| Formula | Space group | System | Theory | Remark | Result |
|---|---|---|---|---|---|
| ZrSi2-type HfSi₂ | - | averaged over orientations, single crystal with fully diffuse surfaces | r2SCAN with spin–orbit coupling + a Boltzmann size-effect model | not checked against measurements; its bulk resistivity comes from a calculation that missed its lab check | ρ_film (5 nm, 295 K) 49.0 μΩ-cm; ρ_film (10 nm, 295 K) 36.4 μΩ-cm; ρ_film (20 nm, 295 K) 29.4 μΩ-cm; ρ_film (50 nm, 295 K) 25.1 μΩ-cm |
| MgZn2-type LuOs₂ | - | (10-11) top surface, current along [-12-10], single crystal with fully diffuse surfaces | r2SCAN + a Boltzmann size-effect model | not checked against measurements; its bulk resistivity comes from a calculation that missed its lab check; the mean free path is too short for Boltzmann transport to be reliable | ρ_film (5 nm, 295 K) 133 μΩ-cm; ρ_film (10 nm, 295 K) 124 μΩ-cm; ρ_film (20 nm, 295 K) 120 μΩ-cm |
| tetragonal YC₂ | - | (111) top surface, current along [1-10], single crystal with fully diffuse surfaces | r2SCAN + a Boltzmann size-effect model | not checked against measurements; its bulk resistivity comes from a calculation that missed its lab check | ρ_film (5 nm, 295 K) 25.7 μΩ-cm; ρ_film (10 nm, 295 K) 21.5 μΩ-cm; ρ_film (20 nm, 295 K) 19.4 μΩ-cm |
| Cu2HfIn | Fm-3m | (111) top surface, current in that plane and perpendicular to [10-1], single crystal with fully diffuse surfaces | r2SCAN + a Boltzmann size-effect model | not checked against measurements; its bulk resistivity comes from a calculation that missed its lab check | ρ_film (5 nm, 295 K) 28.3 μΩ-cm; ρ_film (10 nm, 295 K) 20.2 μΩ-cm; ρ_film (20 nm, 295 K) 16.2 μΩ-cm |
| LiIr | P-6m2 | (10-11) top surface, current in that plane and perpendicular to [-12-10], single crystal with fully diffuse surfaces | r2SCAN + a Boltzmann size-effect model | not checked against measurements; its bulk resistivity comes from a calculation that missed its lab check | ρ_film (5 nm, 295 K) 2070 μΩ-cm; ρ_film (10 nm, 295 K) 1540 μΩ-cm; ρ_film (20 nm, 295 K) 1240 μΩ-cm |
| ScCo2Si2 | I4/mmm | (001) top surface, current along [100], single crystal with fully diffuse surfaces | r2SCAN + a Boltzmann size-effect model | not checked against measurements; its bulk resistivity comes from a calculation that missed its lab check | ρ_film (5 nm, 295 K) 40.0 μΩ-cm; ρ_film (10 nm, 295 K) 29.9 μΩ-cm; ρ_film (20 nm, 295 K) 24.2 μΩ-cm |
| Rh₂Si | Pnma | (100) top surface, current in that plane and perpendicular to [010], single crystal with fully diffuse surfaces | r2SCAN + a Boltzmann size-effect model | not checked against measurements; its bulk resistivity comes from a calculation that missed its lab check | ρ_film (5 nm, 295 K) 51.9 μΩ-cm; ρ_film (10 nm, 295 K) 46.8 μΩ-cm; ρ_film (20 nm, 295 K) 44.4 μΩ-cm |
| VIr3 | Pm-3m | (001) top surface, current in that plane and perpendicular to [100], single crystal with fully diffuse surfaces | r2SCAN + a Boltzmann size-effect model | not checked against measurements; its bulk resistivity comes from a calculation that missed its lab check | ρ_film (5 nm, 295 K) 22.4 μΩ-cm; ρ_film (10 nm, 295 K) 16.7 μΩ-cm; ρ_film (20 nm, 295 K) 13.6 μΩ-cm |
| CaAg | Cmcm | (001) top surface, current in that plane and perpendicular to [100], single crystal with fully diffuse surfaces | r2SCAN + a Boltzmann size-effect model | not checked against measurements; its bulk resistivity comes from a calculation that missed its lab check | ρ_film (5 nm, 295 K) 32.7 μΩ-cm; ρ_film (10 nm, 295 K) 24.5 μΩ-cm; ρ_film (20 nm, 295 K) 19.2 μΩ-cm |
| L12 Al₃Li | - | (001) top surface, current along [100], single crystal with fully diffuse surfaces | r2SCAN + a Boltzmann size-effect model | not checked against measurements; its bulk resistivity comes from a calculation that missed its lab check | ρ_film (5 nm, 295 K) 11.1 μΩ-cm; ρ_film (10 nm, 295 K) 8.14 μΩ-cm; ρ_film (20 nm, 295 K) 6.42 μΩ-cm |
| Ta₃B₂ | P4/mbm | averaged over orientations, single crystal with fully diffuse surfaces | r2SCAN with spin–orbit coupling + a Boltzmann size-effect model | not checked against measurements; its bulk resistivity comes from a calculation that missed its lab check | ρ_film (5 nm, 295 K) 25.6 μΩ-cm; ρ_film (10 nm, 295 K) 18.3 μΩ-cm; ρ_film (20 nm, 295 K) 14.2 μΩ-cm; ρ_film (50 nm, 295 K) 11.7 μΩ-cm |
| CaCo₂Si₂ | I4/mmm | (001) top surface, current in that plane and perpendicular to [100], single crystal with fully diffuse surfaces | r2SCAN + a Boltzmann size-effect model | not checked against measurements; its bulk resistivity comes from a calculation that missed its lab check | ρ_film (5 nm, 295 K) 35.1 μΩ-cm; ρ_film (10 nm, 295 K) 25.2 μΩ-cm; ρ_film (20 nm, 295 K) 19.6 μΩ-cm |
| SrAg₂Si₂ | I4/mmm | (110) top surface, current in that plane and perpendicular to [1-11], single crystal with fully diffuse surfaces | r2SCAN + a Boltzmann size-effect model | not checked against measurements; its bulk resistivity comes from a calculation that missed its lab check | ρ_film (5 nm, 295 K) 25.1 μΩ-cm; ρ_film (10 nm, 295 K) 18.1 μΩ-cm; ρ_film (20 nm, 295 K) 14.3 μΩ-cm |
| Ta₂AlC MAX phase | - | (0001) top surface, current along [11-20], single crystal with fully diffuse surfaces | r2SCAN + a Boltzmann size-effect model | not checked against measurements; its bulk resistivity comes from a calculation that missed its lab check | ρ_film (5 nm, 295 K) 13.9 μΩ-cm; ρ_film (10 nm, 295 K) 11.8 μΩ-cm; ρ_film (20 nm, 295 K) 10.7 μΩ-cm |
| Mg₂Rh | I4/mmm | (001) top surface, current along [100], single crystal with fully diffuse surfaces | r2SCAN + a Boltzmann size-effect model | not checked against measurements; its bulk resistivity comes from a calculation that missed its lab check | ρ_film (5 nm, 295 K) 18.8 μΩ-cm; ρ_film (10 nm, 295 K) 13.7 μΩ-cm; ρ_film (20 nm, 295 K) 10.5 μΩ-cm |
| LiPt₇ | Fm3̄m | (001) top surface, current along [110], single crystal with fully diffuse surfaces | r2SCAN + a Boltzmann size-effect model | not checked against measurements; its bulk resistivity comes from a calculation that missed its lab check | ρ_film (5 nm, 295 K) 16.6 μΩ-cm; ρ_film (10 nm, 295 K) 14.0 μΩ-cm; ρ_film (20 nm, 295 K) 12.5 μΩ-cm |